When hexagonal cadmium sulphide in P6_3/mmc (under an applied pressure of 3 GPa) is calculated with LDA (remark: doubtful: it includes the strain energy of another functional's geometry), the enthalpy relative to the wurtzite structure is 41.18 meV/atom.
When cubic aluminum nitride in F-43m (under an applied pressure of 3 GPa) is calculated with MEAM (force field), the enthalpy relative to the wurtzite structure is 29.17 meV/atom.